| compound | symmetry | system | functional | result |
|---|---|---|---|---|
| rhombohedral Fe-Co-Pt compound Fe$_{5}$Co$_{2}$Pt | R3m | (0001) in-plane biaxial strain of +4.5% | PBEsol+DMFT | largest long-lived d-shell local moment in the paramagnetic state 2.436 μ_B; highest instantaneous on-site magnetic moment of the d electrons 2.700 μ_B |
| VMnFeGa | P4222 | - | GGA-PBEsol | heat of formation -0.31 eV per atom |